Computed values

Si on C's site near the interface of nitrided SiO2 on the polar faces of 4H-SiC, 0.4 Å into the 4H-SiC from interface 2, the C face, (000-1), of 4H-SiC against nitrided SiO2, at a site bonded to 1 O + 3 Si | r²SCAN (remark: one site in one model; one charge is only metastable; the same calculation in HSE06 missed its lab check) | transition level above valence band of 4H-SiC (+1/0): -0.04 eV